Computed values

compound, space group, system, functional, calculated bandgap energy [eV], lab value
Zr2Zn3Ge, Pmm2, -, LDA (VWN), 0.00, -
GaBP2, P3m1, +2.4% biaxial strain in the (10-10) plane, TASK, 0.64, -
SrMg2AsP, P3m1, 1 + 1 superlattice, HSE06, 2.00, -
NiCo₂Si₆, "P3̄m1, trigonal", -, LDA, 0.00, -
HfZrN2O, I4mm, +1.5% uniaxial strain along [110], DD-r²SCANH, 3.23, -
Zn₃BeSeTeS₂, "Pmm2, orthorhombic", -, DD-RSH-CAM, 2.41, -
Y2PtIn, P4/mmm, -, r²SCAN, 0.00, -
CuLaBaSe₄, "I4mm, tetragonal", -, LDA, 0.00, -
AlPS₃, "C2/m, monoclinic", -, MN15, 3.99, -
tetragonal MgF₂, -, -, HSE06, 9.44, optical gap = 11.8 eV (single crystal)
ZnSn₃SeTe₃, "Amm2, orthorhombic", -, HSE06, 0.19, -
NbZr₂Te₂, "I4/mmm, tetragonal", -, HSE06+D3(BJ), 0.00, -
Cd5ZnS6, P3m1, -, optB88-vdW, 1.21, -
SnBa₂Te₃, "C2/m, monoclinic", -, HISS, 2.09, -
Au₂GaScO₆, "P2/m, monoclinic", -, HISS+SOC, 3.50, -
Al₂GaBP₄, "Pmm2, orthorhombic", at a pressure of 1.5 GPa, HSE06, 1.64, -